First-principles data

Q: What does PBEsol give for a silver-for-rhodium substitution (Ag$_\text{Rh}$) in FeRh$_2$In (Fm-3m) (substituted fraction x = 1/16)?
A: The substitution energy is 1.03 eV.

Q: What does PBEsol give for Zn substituting for Ti in α-Ti (P63/mmc) (1 in 36)?
A: The substitution energy is -0.35 eV.

Task: estimate the HSE06 result for a phosphorus-for-oxygen substitution (P$_\text{O}$) (site 1 of 2) in Rh$_2$O$_3$(II) (substituted fraction x = 1/24).
Answer: substitution energy 3.08 eV

Task: estimate the MS0 result for Si substituting for As in MgPt5As (P4/mmm) (1 in 4).
Answer: substitution energy -0.78 eV

Task: estimate the r²SCAN+rVV10 result for a tantalum-for-hafnium substitution (Ta$_\text{Hf}$) in Ba$_2$HfSe$_4$ (P2$_1$/m) (substituted fraction x = 1/4).
Answer: substitution energy 2.45 eV

Q: What does r²SCAN+D3(BJ)-ATM+SOC give for a calcium-for-palladium substitution (Ca$_\text{Pd}$) in PdSe$_2$ (Pa-3) (substituted fraction x = 1/8) (remark: doubtful: it includes the strain energy of another functional's geometry)?
A: The substitution energy is -2.64 eV.

Task: estimate the r2SCAN result for a cadmium-for-silver substitution (Cd$_\text{Ag}$) in AgAl$_3$As$_2$Te$_2$ (P-4m2) (substituted fraction x = 1/4).
Answer: substitution energy 0.74 eV

Task: estimate the r2SCAN result for an arsenic-for-bismuth substitution (As$_\text{Bi}$) in Li$_2$Ba$_2$SbBi (P-6m2) (substituted fraction x = 1/4).
Answer: substitution energy -0.32 eV

Task: estimate the HSE06 result for an indium-for-tin substitution (In$_\text{Sn}$) in Zr$_6$IrSn$_2$ (P-62m) (substituted fraction x = 1/6).
Answer: substitution energy 0.76 eV

Q: What does PBEsol give for a zinc-for-nickel substitution (Zn$_\text{Ni}$) in SrVNiAs$_2$ (I-4m2) (substituted fraction x = 1/5)?
A: The substitution energy is 0.84 eV.

Task: estimate the HSE06 result for a gallium-for-cobalt substitution (Ga$_\text{Co}$) (next to 4 Al and 4 Hf) in HfCo$_3$Al$_2$ (P-3m1) (substituted fraction x = 1/18) (remark: doubtful: it includes the strain energy of another functional's geometry).
Answer: substitution energy -0.08 eV

Q: What does HSE06 give for a silicon-for-germanium substitution (Si$_\text{Ge}$) in Ti$_2$PtNiGe$_2$ (P-4m2) (substituted fraction x = 1/8)?
A: The substitution energy is -0.21 eV.

Task: estimate the r2SCAN result for a zirconium-for-tantalum substitution (Zr$_\text{Ta}$) (site 2 of 2) in HfTa$_2$NbC$_4$ (Pmm2) (substituted fraction x = 1/8).
Answer: substitution energy -0.75 eV

Task: estimate the HSE06 result for an antimony-for-gallium substitution (Sb$_\text{Ga}$) in GaAs (substituted fraction x = 1/16) (remark: doubtful: it includes the strain energy of another functional's geometry).
Answer: substitution energy 2.90 eV

Task: estimate the r2SCAN result for a nickel-for-iridium substitution (Ni$_\text{Ir}$) in TiIrCoAl (P4mm) (substituted fraction x = 1/8).
Answer: substitution energy 0.85 eV

Task: estimate the HSE06 result for Si substituting for Au in beta-Ti3Au (Pm-3n) (1 in 8).
Answer: substitution energy -0.57 eV

Task: estimate the r²SCAN+rVV10 result for an yttrium-for-niobium substitution (Y$_\text{Nb}$) in D022 NbPd$_3$ (substituted fraction x = 1/9).
Answer: substitution energy -1.44 eV

Task: estimate the BEEF-vdW result for Sn substituting for Sb (site 2 of 3) in Ga4PSb3 (R3m) (1 in 12) (remark: doubtful: it includes the strain energy of another functional's geometry).
Answer: substitution energy 0.60 eV

Q: What does r²SCAN+rVV10 give for Ag substituting for Sn in chalcopyrite CdSnP2 (I-42d) (1 in 8) (remark: doubtful)?
A: The substitution energy is 2.72 eV.

Task: estimate the LDA result for P substituting for Se in Cd3Se2Te (Imm2) (1 in 10) (remark: doubtful: it includes the strain energy of another functional's geometry).
Answer: substitution energy 1.87 eV

Q: What does PBEsol give for a cobalt-for-nickel substitution (Co$_\text{Ni}$) (12-fold site) in TiNi$_{12}$ (I4/mmm) (substituted fraction x = 1/24)?
A: The substitution energy is 0.10 eV.

Q: What does MACE-MPA-0 (machine-learned potential) give for Sn substituting for Ge in FeGaGe (Fddd) (1 in 12)?
A: The substitution energy is 0.32 eV.

Q: What does PBEsol give for a molybdenum-for-manganese substitution (Mo$_\text{Mn}$) in Mn$_3$Co (P6$_3$/mmc) (substituted fraction x = 1/18)?
A: The substitution energy is 0.75 eV.

Q: What does HSE06 give for a mercury-for-aluminum substitution (Hg$_\text{Al}$) (next to 6 Al and 6 Ti) in HfGa2-type TiAl$_2$ (substituted fraction x = 1/16)?
A: The substitution energy is 0.88 eV.

Task: estimate the HSE06 result for a strontium-for-sodium substitution (Sr$_\text{Na}$) in cubic NaO$_3$Cl (substituted fraction x = 1/8) (remark: doubtful: it includes the strain energy of another functional's geometry).
Answer: substitution energy 1.18 eV

Task: estimate the PBEsol result for P substituting for Te (next to 3 Hg and 1 Mg) in MgHg2STe2 (Cm) (1 in 12).
Answer: substitution energy 1.17 eV

Task: estimate the HSE06 result for a nitrogen-for-oxygen substitution (N$_\text{O}$) in K$_2$H$_2$MnOF$_5$ (P2$_1$/m) (substituted fraction x = 1/4) (remark: not the ground state).
Answer: substitution energy 4.50 eV

Task: estimate the PBEsol result for a fluorine-for-oxygen substitution (F$_\text{O}$) (next to 1 Nb) in Mg$_3$Nb$_2$O$_8$ (C2/m) (substituted fraction x = 1/16).
Answer: substitution energy 1.19 eV

Task: estimate the r2SCAN result for a sulfur-for-phosphorus substitution (S$_\text{P}$) (3-fold site) in CsCdInP$_2$ (C2/m) (substituted fraction x = 1/12).
Answer: substitution energy -0.69 eV

Task: estimate the PBEsol result for an antimony-for-phosphorus substitution (Sb$_\text{P}$) in SrRhPF (P4/nmm) (substituted fraction x = 1/8).
Answer: substitution energy 0.96 eV

Q: What does LDA give for a selenium-for-phosphorus substitution (Se$_\text{P}$) (site 1 of 3) in In$_6$N$_2$P$_3$As (P3m1) (substituted fraction x = 1/9) (remark: doubtful: it includes the strain energy of another functional's geometry)?
A: The substitution energy is -0.57 eV.

Task: estimate the WC result for As substituting for Se in Zn4SeTe3 (P-43m) (1 in 4) (remark: doubtful).
Answer: substitution energy 1.53 eV